When an O atom (bonded to 3 Ga at 1.86 to 1.92 Å) (the lower in coupling of 2 such) in Ga<sub>2</sub>O<sub>3</sub> in the amorphous phase (pristine structure from quench run 7) is calculated with LAK on r2SCAN geometries (remark: such values missed their lab check; a learned potential made the glass), the quadrupole coupling C_Q of ¹⁷O is 6.20 MHz.

We ran r2SCAN with semicore states on an O atom (bonded to 3 Ga at 1.85 to 2.04 Å) in amorphous Ga-Zn oxide (Ga:Zn = 5:1) (defect-free, quenched sample 7) (remark: such values missed their lab check; a learned potential made the glass) and found that its quadrupole coupling C_Q of ¹⁷O is 6.33 MHz.

We ran r²SCAN on an O atom (bonded to 3 Zn; 2.77 Å from the defect) at an O vacancy holding one H (charge -1; as H on metal; the missing O was bonded to 4 Zn; nearest metals Zn at 1.6 Å, Zn at 1.8 Å, Zn at 1.8 Å, Zn at 2.3 Å and Zn at 3.1 Å) in amorphous oxide with a metal composition of In:Ga:Zn = 1:3:6 (remark: such values missed their lab check; a learned potential made the glass; metals trap two of the electrons, and in HSE06 such forms are almost never as stable as charge +1) and found that its quadrupole coupling C_Q of ¹⁷O is 2.78 MHz and its field-gradient asymmetry η is 0.70.

We ran LAK on r2SCAN geometries on an O atom (bonded to 2 In and 1 Zn; 3.14 Å from the defect) at an O vacancy holding two H (charge 0; as two H on metals; the missing O was bonded to 3 In and 1 Zn; nearest metals In at 2.2 Å, Zn at 2.2 Å, In at 2.3 Å, In at 2.5 Å and Ga at 3.2 Å) in amorphous oxide with a metal composition of In:Ga:Zn = 4:1:1 (remark: such values missed their lab check; a learned potential made the glass) and found that its quadrupole coupling C_Q of ¹⁷O is 4.98 MHz.